DFT results

At the LAK on r²SCAN geometries level, a Ga atom (neighbours O at 1.84, 1.89 and 2.14 Å; H at 1.99 Å; nearest metal Zn at 2.73 Å; 1.87 Å from the defect) with the most spin in its sphere at an O vacancy holding one H (charge 0; as H on metal; the missing O was bonded to 2 Ga and 1 Zn; nearest metals Ga at 1.7 Å, Ga at 1.9 Å, Zn at 2.6 Å, Ga at 3.0 Å and Ga at 3.2 Å) in amorphous 1:2:1 indium-gallium-zinc oxide (remark: not checked against measurements; a learned potential made the glass; it may ionize in a larger cell; the isotropic part lacks core polarization; this form is never the stable one in HSE06) shows an isotropic hyperfine coupling a_iso of gallium-69 of 3713 MHz, a smallest-magnitude principal value of the ⁶⁹Ga hyperfine tensor of 3643 MHz, an intermediate-magnitude ⁶⁹Ga A-tensor principal component of 3645 MHz and a gallium-69 principal hyperfine parameter A of largest magnitude of 3851 MHz.
At the HSE06 on r²SCAN geometries level, a Ga atom (neighbours O at 1.87, 1.88 and 1.90 Å; nearest metal Ga at 2.99 Å; 3.79 Å from the defect) with the most spin in its sphere at an O vacancy holding one H (charge 0; as H on metal; the missing O was bonded to 3 Ga; nearest metals Ga at 2.0 Å, Ga at 2.1 Å, Ga at 2.1 Å, Ga at 3.0 Å and Ga at 3.2 Å) in non-crystalline Ga2O3 (remark: not checked against measurements; a learned potential made the glass; this method's Ga and In couplings were 30 to 70% too small in two measured radicals; the isotropic part lacks core polarization; this form is never the stable one in HSE06) shows an isotropic hyperfine coupling a_iso of gallium-69 of 3562 MHz, a smallest-magnitude principal value of the ⁶⁹Ga hyperfine tensor of 3480 MHz, an intermediate-magnitude ⁶⁹Ga A-tensor principal component of 3480 MHz and a gallium-69 principal hyperfine parameter A of largest magnitude of 3725 MHz.
At the LAK on r²SCAN geometries level, a Ga atom (neighbours O at 1.86, 1.86 and 1.92 Å; nearest metal Zn at 2.69 Å; 3.05 Å from the defect) with the most spin in its sphere at an O vacancy holding one H (charge 0; as H on metal; the missing O was bonded to 3 Ga; nearest metals Ga at 2.2 Å, Ga at 2.3 Å, Ga at 2.4 Å, Ga at 2.7 Å and Zn at 3.0 Å) in amorphous ternary oxide containing gallium and zinc in a mole ratio of 2 to 1 (remark: not checked against measurements; a learned potential made the glass; the isotropic part lacks core polarization; this form is never the stable one in HSE06) shows an isotropic hyperfine coupling a_iso of gallium-69 of 3078 MHz, a smallest-magnitude principal value of the ⁶⁹Ga hyperfine tensor of 3001 MHz, an intermediate-magnitude ⁶⁹Ga A-tensor principal component of 3003 MHz and a gallium-69 principal hyperfine parameter A of largest magnitude of 3229 MHz.
At the LAK on r²SCAN geometries level, a Ga atom (neighbours O at 1.83, 1.83 and 1.84 Å; nearest metal Zn at 2.91 Å; 1.91 Å from the defect) at an O vacancy (charge +1; the missing O was bonded to 3 Ga and 1 Zn; nearest metals Ga at 1.7 Å, Ga at 1.9 Å, Ga at 2.3 Å, Zn at 2.4 Å and Ga at 3.1 Å) in amorphous ternary oxide containing gallium and zinc in a mole ratio of 1 to 2 (remark: not checked against measurements; a learned potential made the glass; the isotropic part lacks core polarization; this form is never the stable one in HSE06) shows an isotropic hyperfine coupling a_iso of gallium-69 of 382 MHz, a smallest-magnitude principal value of the ⁶⁹Ga hyperfine tensor of 339 MHz, an intermediate-magnitude ⁶⁹Ga A-tensor principal component of 339 MHz and a gallium-69 principal hyperfine parameter A of largest magnitude of 468 MHz.
At the HSE06 on r²SCAN geometries level, a Ga atom (neighbours O at 1.87, 1.89, 1.99, 2.04 and 2.09 Å; nearest metal Ga at 2.80 Å; 2.22 Å from the defect) at an O vacancy holding two H (charge +1; as two H on metals; the missing O was bonded to 2 Ga and 1 Zn; nearest metals Ga at 1.8 Å, Ga at 2.2 Å, Zn at 2.3 Å, Ga at 2.9 Å and Ga at 3.2 Å) in amorphous Ga-Zn oxide (Ga:Zn = 5:1) (remark: a learned potential made the glass; the structure isn't a minimum in HSE06; this method's Ga and In couplings were 30 to 70% too small in two measured radicals; the isotropic part lacks core polarization; this form is never the stable one in HSE06) shows an isotropic hyperfine coupling a_iso of gallium-69 of -11.2 MHz, a smallest-magnitude principal value of the ⁶⁹Ga hyperfine tensor of -8.4 MHz, an intermediate-magnitude ⁶⁹Ga A-tensor principal component of -12.1 MHz and a gallium-69 principal hyperfine parameter A of largest magnitude of -13.0 MHz.
According to LAK on r²SCAN geometries, a Ga atom (neighbours O at 1.89, 1.90, 1.92, 2.04 and 2.08 Å; nearest metal Ga at 2.88 Å; 5.21 Å from the defect) at an O vacancy holding one H (charge 0; as H on metal; the missing O was bonded to 1 In and 2 Ga; nearest metals Ga at 1.7 Å, In at 2.2 Å, Ga at 2.8 Å, Ga at 2.8 Å and Ga at 3.3 Å) in amorphous 1:3:2 indium-gallium-zinc oxide (remark: not checked against measurements; a learned potential made the glass; the isotropic part lacks core polarization; this form is never the stable one in HSE06) has an isotropic hyperfine coupling a_iso of gallium-69 of 44.1 MHz, a smallest-magnitude principal value of the ⁶⁹Ga hyperfine tensor of 35.3 MHz, an intermediate-magnitude ⁶⁹Ga A-tensor principal component of 37.0 MHz and a gallium-69 principal hyperfine parameter A of largest magnitude of 59.9 MHz.
At the HSE06 on r²SCAN geometries level, the metal with the most spin at an O vacancy holding one H (charge 0; with one electron trapped on metals) in amorphous ternary oxide containing gallium and zinc in a mole ratio of 1 to 1 (remark: not checked against measurements; a learned potential made the glass; this method's Ga and In couplings were 30 to 70% too small in two measured radicals; the isotropic part lacks core polarization; such forms are almost never the stable ones; some sites may ionize in a larger cell) shows a mean isotropic ⁶⁹Ga HFC over 24 sites where that is Ga of 2402 MHz, an isotropic ⁶⁹Ga hyperfine coupling, lowest of 24 sites where that is Ga of 693 MHz, a most positive signed A_iso of ⁶⁹Ga among 24 sites where that is Ga of 4383 MHz and a spread (1σ) of the ⁶⁹Ga Fermi contact coupling constant over 24 sites where that is Ga of 992 MHz.
At the HSE06 on r²SCAN geometries level, a Ga atom (neighbours O at 1.83, 1.85, 1.86 and 1.89 Å; nearest metal In at 3.00 Å; 3.92 Å from the defect) at an O vacancy holding one H (charge 0; as H on metal; the missing O was bonded to 2 In, 1 Ga and 1 Zn; nearest metals Ga at 1.8 Å, Zn at 2.0 Å, In at 2.3 Å, In at 3.6 Å and In at 3.7 Å) in amorphous InGaZnO4 cooled from the melt at 270 K/ps (remark: not checked against measurements; a learned potential made the glass; this method's Ga and In couplings were 30 to 70% too small in two measured radicals; the isotropic part lacks core polarization; this form is never the stable one in HSE06) shows an isotropic hyperfine coupling a_iso of gallium-69 of 64.7 MHz, a smallest-magnitude principal value of the ⁶⁹Ga hyperfine tensor of 61.8 MHz, an intermediate-magnitude ⁶⁹Ga A-tensor principal component of 62.4 MHz and a gallium-69 principal hyperfine parameter A of largest magnitude of 70.0 MHz.
According to LAK on r²SCAN geometries, a Ga atom (neighbours O at 1.88, 1.90 and 1.90 Å; nearest metal Ga at 2.66 Å; 1.44 Å from the defect) at an O vacancy with one H 3.0 Å away (charge 0; as a hydroxyl; the missing O was bonded to 1 In and 2 Ga; the metals nearest to the vacant site are Ga at 1.4 Å, In at 1.7 Å, Ga at 1.7 Å, Ga at 3.3 Å and Ga at 3.4 Å) in amorphous 1:4:1 indium-gallium-zinc oxide (remark: not checked against measurements; a learned potential made the glass; it may ionize in a larger cell; the isotropic part lacks core polarization) has an isotropic hyperfine coupling a_iso of gallium-69 of -359 MHz, a smallest-magnitude principal value of the ⁶⁹Ga hyperfine tensor of -315 MHz, an intermediate-magnitude ⁶⁹Ga A-tensor principal component of -374 MHz and a gallium-69 principal hyperfine parameter A of largest magnitude of -387 MHz.
At the LAK on r²SCAN geometries level, a Ga atom (neighbours O at 1.84, 1.84, 1.88 and 2.11 Å; H at 1.90 Å; nearest metal Zn at 2.94 Å; 1.9 Å from the defect) at an O vacancy holding one H (charge 0; as H on metal; the missing O was bonded to 1 In, 1 Ga and 2 Zn; nearest metals In at 1.6 Å, Zn at 2.3 Å, Zn at 2.4 Å, Ga at 2.4 Å and Ga at 3.5 Å) in amorphous 1:1:2 indium-gallium-zinc oxide (remark: not checked against measurements; a learned potential made the glass; the isotropic part lacks core polarization; this form is never the stable one in HSE06) shows an isotropic hyperfine coupling a_iso of gallium-69 of 83.0 MHz, a smallest-magnitude principal value of the ⁶⁹Ga hyperfine tensor of 68.0 MHz, an intermediate-magnitude ⁶⁹Ga A-tensor principal component of 70.0 MHz and a gallium-69 principal hyperfine parameter A of largest magnitude of 110 MHz.